Task: estimate the DFT (r2SCAN) result for O6RhScSr3 (R-3c).
Answer: computed band gap 2.75 eV

Q: What does DFT (r2SCAN) give for Na2Nb3O9Sn (P3c1)?
A: The net moment is 0.00 μB/atom.

Q: What does r2SCAN+rVV10 give for ordered Hg0.75Cd1.25AsBr (P2/m)?
A: The energy of formation is -0.43 eV/atom.

Q: What does DFT (r2SCAN) give for RaTl (Cmcm)?
A: The energy of formation is -0.42 eV/atom.

Q: What does r2SCAN+rVV10 give for NaPSn (P6_3mc)?
A: The net moment is 0.00 μB/atom.

Q: What does DFT (r2SCAN) give for a Pd3PtZn4(116) slab (I4/mmm)?
A: The work function is 4.57 eV.

Q: What does the bands' velocities (r2SCAN, with PBEsol's spin-orbit correction) give for TaMo (Pm-3m) (spin-orbit: if heavy)?
A: The plasma energy in r2SCAN, with any correction for spin-orbit coupling is 7.88 eV.

Task: estimate the r2SCAN+rVV10 result for greenockite (cadmium sulphide).
Answer: density 4.79 g/cm³, energy above competing phases -395 meV/atom and cohesive energy 2.99 eV/atom
In the lab, it shows a density of 4.8 g/cm³ (Ag-activated scintillator) and a cohesive energy of 131.6 kcal/mol.

Q: What does r2SCAN+rVV10 give for BiSbTl (P-6m2)?
A: The density is 9.88 g/cm³, the energy above competing phases is 65 meV/atom, the cohesive energy is 2.50 eV/atom and the states at Fermi level is 0.45 per eV per atom.

Q: What does DFT (r2SCAN) give for silicon dioxide (I-4)?
A: The largest coupling of a longitudinal thickness vibration is 0.3 %, the largest longitudinal piezoelectric strain coefficient is 1.9 pC/N, the largest longitudinal piezoelectric stress coefficient is 0.10 C/m², the largest transverse coefficient e31,f of a clamped film is 0.10 C/m², the largest longitudinal piezoelectric voltage coefficient is 53.0 mV m/N and the largest harvesting figure e31,f²/ε is 0.3 GPa.

Task: estimate the Boltzmann equation in r2SCAN+rVV10 result for GeSbSe (C2/m).
Answer: share of the lattice thermal conductivity that is tunnelling between modes at 300 K by the Boltzmann equation in r2SCAN 1.40 %, ratio of the best direction's lattice thermal conductivity to the worst's at 300 K by the Boltzmann equation in r2SCAN 4.73, lattice thermal conductivity in its worst direction at 300 K by the Boltzmann equation in r2SCAN 1.23 W/(m K), mean width of the phonons, as a share of their frequency, at 300 K by the Boltzmann equation in r2SCAN 1.38 % and mean lattice thermal conductivity in r2SCAN with dispersion forces at 300 K 3.18 W/(m K)

Q: What does AMSET without the carriers' screening of phonons (r2SCAN's bands fitted to HSE06's, with spin-orbit coupling) give for tetraindium triselenide (Pnnm) (temperature: 600, bands: hse06, carriers: electrons, doping: 19)?
A: The Seebeck coefficient with 10¹⁹ electrons per cm³ at 600 K by AMSET is -195 μV/K, the peak power factor with electrons at 600 K by AMSET is 9.2 μW/(cm K²), the peak power factor with electrons at 600 K by AMSET along the best axis is 13.6 μW/(cm K²), the ratio of the best axis's peak power factor with electrons at 600 K by AMSET to the worst axis's at that doping is 1.8 and the peak figure of merit with electrons at 600 K for an assumed lattice is 0.32.